Calculated properties

According to r2SCAN+rVV10, Sn3Bi (space group No. 123) has a real relative permittivity (n² − k²) at 633 nm of -37 and an ε_2 at 633 nm of 10.

According to r²SCAN, Cs2KAsO4 (space group No. 11) has a rigidity modulus of 12.1 GPa, a Young's modulus of 31.9 GPa, a Poisson's ratio of 0.32, a calculated density of 4.25 g/cc, a bulk modulus B of 28.3 GPa and a universal anisotropy index A^U of 0.73.

At the r²SCAN level, LaIr2SnAs (space group No. 129) shows an ε_2^inter(0.5 eV) of 35, an ε_2^inter(0.75 eV) of 25, an ε_2^inter(1 eV) of 29, an ε_2^inter(1.25 eV) of 27, an ε_2^inter(1.5 eV) of 19 and an ε_2^inter(2 eV) of 13.

According to HSE, Ag2AuAsSe4 (space group I-4) has a calculated minimum vertical gap between the valence and conduction bands of 0.06 eV and a calculated E_g^SOC of 0.00 eV.

According to r²SCAN, Cu3Mo2O8(OH)2 (space group No. 2) has a rigidity modulus of 26.1 GPa, a Young's modulus of 64.3 GPa, a Poisson's ratio of 0.23, a calculated density of 4.36 g/cc, a bulk modulus B of 36.4 GPa and a universal anisotropy index A^U of 0.84. In experiments on Cu3Mo2O8(OH)2 (lindgrenite, P21/c), the density is 4.26 g/cm³ (single crystal, measured specific gravity).

According to r2SCAN+rVV10, Ba2IrBiN (space group No. 123) has a D(E_F) of 0.32 per eV per atom.

According to r2SCAN+rVV10, C10H5BrO3 (space group No. 2) has a C44 of 3.3 GPa, a C55 of 11.6 GPa, a C66 of 4.4 GPa, a C14 of 0.8 GPa, a C15 of -0.6 GPa and a C16 of -4.8 GPa.

At the r²SCAN level, Sr7Al4Sn9 (space group Fmm2) shows a mean net atomic charge of Sr from Bader analysis of 1.37 e, a mean net atomic charge of Al from Bader analysis of 0.85 e and a mean net atomic charge of Sn from Bader analysis of -1.44 e.

According to r2SCAN+rVV10, Rb2UTaS6 (space group No. 166) has an electron DOS effective mass of 4.3 m₀, a CB effective density of states at 300 K of 2.2e+20 per cm³, an E(next same-spin CB) − E(lowest CB) of 0.25 eV, a hole effective mass m_h* of 0.99 m₀, a m*_DOS,h of 0.94 m₀ and a hole effective density of states (Nv) at 300 K of 2.3e+19 per cm³.

At the r²SCAN level, CsUTeO6 (space group Imma) shows a mean atoms-in-molecules (AIM) basin volume for Cs of 39.2 Å3, a mean atoms-in-molecules (AIM) basin volume for U of 15.4 Å3, a mean atoms-in-molecules (AIM) basin volume for Te of 8.4 Å3 and a mean atoms-in-molecules (AIM) basin volume for O of 15.7 Å3.

According to r2SCAN shifted to the HSE06 gap, K3La3PtO8 (space group R-3m) has a long-wavelength refractive index of 1.91, an electronic dielectric constant of 3.64, an index of refraction at 589 nm of 1.96, a long-wavelength Δn of 0.159, a birefringence Δn at 589 nm of 0.179 and a ν_d of 25.

At the r²SCAN level, Ca2AgGeSi2 (space group Fmmm) shows an ω_p of 1.95 eV, an RMS Fermi velocity of 4.89 ×10⁵ m/s, a resistivity–mean free path product (ρλ) of 65.5 ×10⁻¹⁶ Ω m², a lowest plasma frequency ω_p of 1.64 eV, a maximum plasma frequency of 2.40 eV and a product of resistivity and electron mean free path along the most favourable axis of 45.0 ×10⁻¹⁶ Ω m².

At the r2SCAN+rVV10 level, C3H6N6O (space group No. 14) shows a hole effective mass along the b axis of 40 m₀.

According to r2SCAN+U+rVV10, CsMgTiI6 (space group No. 5) has an absolute difference between majority- and minority-spin VBM energies of 0.38 eV and a fully spin-polarised energy range at the bottom of the conduction band of 0.70 eV.

According to r²SCAN, ZnGaCr4Se8 (space group F-43m) has a NN Zn–Se separation of 2.46 Å, a NN Ga–Se separation of 2.47 Å and a NN Cr–Se separation of 2.54 Å.

According to r2SCAN+rVV10, C15H9NO6 (space group P-1) has a formation energy of -0.24 eV per atom.